Calculated properties

We ran r2SCAN on Ba_Cs in CsH (P6̄m2) (1 out of 18) and found that its a-axis length is 4.282 Å, its c lattice constant is 3.924 Å, its doped-site bond distance d_avg, averaged over the 6 nearest neighbours is 2.767 Å and its volumetric strain based on volume per atom is -1.718 %.